## C13H13N3O2 [P21]
r2SCAN+rVV10 results
electron effective mass at 8° from the normal to the ab plane: 2.0 m₀
electron effective mass along the b axis: 2.6 m₀
electron effective mass at 8° from the a axis: 8.4 m₀

## Y(HSO$_{4}$)$_{3}$·H$_{2}$O [P$\bar{1}$]
DFT-r2SCAN results
electron effective mass at 17° from [1$\bar{1}$0]: 4.9 m₀
effective mass of electrons at an angle of 7° to the crystallographic c axis: 8.1 m₀
electron effective mass at 21° from [110]: 9.3 m₀

## LiTiMoO$_{4}$ [Cmcm]
r2SCAN+U results
electron effective mass along the b axis: 2.8 m₀
m$_{e}$*[100]: 3.0 m₀
electron effective mass m$_{e}$* along the c direction: 12 m₀

## tantalum dioxide [I4$_{1}$/a]
DFT-r2SCAN results
electron mass m* in the basal (ab) plane: 0.54 m₀
electron effective mass m$_{e}$* along the c direction: 1.3 m₀

## CsPbFe$_{2}$Br$_{8}$ [Cm]
r2SCAN+U+rVV10 results
electron effective mass along the b axis: 36 m₀
m$_{e}$*[100]: 37 m₀

## YCuSnTe$_{3}$ [Pnma]
r2SCAN+rVV10 results
electron effective mass m$_{e}$* along the c direction: 0.41 m₀
electron effective mass along the b axis: 0.44 m₀
m$_{e}$*[100]: 0.69 m₀

## rubidium stannate [Cmcm]
DFT-r2SCAN results
electron effective mass m$_{e}$* along the c direction: 0.35 m₀
m$_{e}$*[100]: 0.44 m₀
electron effective mass along the b axis: 0.48 m₀

## BaCaGeO$_{4}$ [P2$_{1}$/m]
DFT-r2SCAN results
electron effective mass along the b axis: 0.43 m₀
electron effective mass at 7° from [101]: 0.50 m₀
electron effective mass at 20° from [10$\bar{1}$]: 0.52 m₀